First-principles data

Compound & Symmetry & Case & Theory & Result & lab value \\
\hline
YbClF & P4/nmm & - & r²SCAN & density 7.34 g/cm³; energy above competing phases -45 meV/atom; cohesive energy 4.78 eV/atom & - \\
BeMnF4 & I-42m & - & r2SCAN+U & density 3.72 g/cm³; energy above competing phases 60 meV/atom & - \\
Hf4Ba3O11 & Cmmm & - & PBE & density 8.19 g/cm³; energy above competing phases 34 meV/atom; cohesive energy 6.96 eV/atom & - \\
BiLaBa2O6 & I4/m & - & r²SCAN & density 7.00 g/cm³; energy above competing phases -80 meV/atom; cohesive energy 5.33 eV/atom & - \\
Lu3Se4Cl & Cc & - & PBE & density 6.49 g/cm³; energy above competing phases 71 meV/atom; cohesive energy 4.87 eV/atom & - \\
Ta3Hf4N8 & R-3m & - & r²SCAN & density 13.10 g/cm³; energy above competing phases 135 meV/atom; cohesive energy 7.38 eV/atom; states at Fermi level 0.33 per eV per atom & - \\
Ga2Co4FeMo & I41/amd & - & r²SCAN & density 9.11 g/cm³; energy above competing phases 21 meV/atom; cohesive energy 4.53 eV/atom; states at Fermi level 0.30 per eV per atom & - \\
RbFe(CO3)2 & P-421m & - & r²SCAN & density 2.87 g/cm³; energy above competing phases 53 meV/atom; cohesive energy 5.37 eV/atom & - \\
Be5MgP4 & R3m & - & r²SCAN & density 2.32 g/cm³; cohesive energy 3.84 eV/atom & - \\
AlLiRb2H6 & P-3m1 & - & r²SCAN & density 2.41 g/cm³; energy above competing phases -19 meV/atom; cohesive energy 2.43 eV/atom & - \\
CeNiAl & P-62m & - & PBE & density 6.71 g/cm³; energy above competing phases -69 meV/atom; cohesive energy 4.75 eV/atom; states at Fermi level 0.82 per eV per atom & - \\
RbAuTe & Pmma & - & r2SCAN+rVV10 & density 6.41 g/cm³; energy above competing phases -53 meV/atom; cohesive energy 3.12 eV/atom & - \\
Fe5NaO8 & R-3m & - & r2SCAN+U & density 4.74 g/cm³; energy above competing phases 34 meV/atom & - \\
Ba2Tl2O5 & Pnma & - & r²SCAN & density 7.67 g/cm³; energy above competing phases -21 meV/atom; cohesive energy 4.26 eV/atom & - \\
Mn2NaSbTe & P3m1 & - & r2SCAN+rVV10 & density 4.80 g/cm³; energy above competing phases 54 meV/atom; cohesive energy 3.18 eV/atom & - \\
RhNi6O8 & Fm-3m & - & r2SCAN+U & density 6.57 g/cm³; energy above competing phases 63 meV/atom; states at Fermi level 0.44 per eV per atom & - \\
Sn16ICl8F55 & Pm & - & r2SCAN+rVV10 & density 4.12 g/cm³; energy above competing phases 22 meV/atom; cohesive energy 3.89 eV/atom & - \\
PuK3Rb2Cl8 & C2/m & - & r2SCAN+rVV10 & density 2.89 g/cm³; energy above competing phases 64 meV/atom; cohesive energy 3.66 eV/atom & - \\
MnB2O4 & Ama2 & - & r2SCAN+U & density 3.95 g/cm³; energy above competing phases 72 meV/atom & - \\
Bi2Sr3 & R-3c & - & r2SCAN+rVV10 & density 4.96 g/cm³; cohesive energy 3.20 eV/atom & - \\
VTaCu6S8 & F-43m & - & r²SCAN & density 4.49 g/cm³; energy above competing phases -1 meV/atom; cohesive energy 4.45 eV/atom & - \\
Li3Sc5Rh2Cd2 & F-43m & no spin & r²SCAN & density 4.43 g/cm³; cohesive energy 3.55 eV/atom; states at Fermi level 0.673 per eV per atom & - \\
high-temperature cubic BaSO4 & - & - & r²SCAN & density 4.00 g/cm³; energy above competing phases 152 meV/atom; cohesive energy 5.03 eV/atom & BaSO4 (Pnma): density = 4.48 g/cm³ (298 K), cohesive energy = 2929 kJ/mol (298 K, standard enthalpy of atomisation) \\
full-Heusler VRu2Si & - & - & r²SCAN & density 9.10 g/cm³; energy above competing phases -76 meV/atom; cohesive energy 6.13 eV/atom; states at Fermi level 0.51 per eV per atom & - \\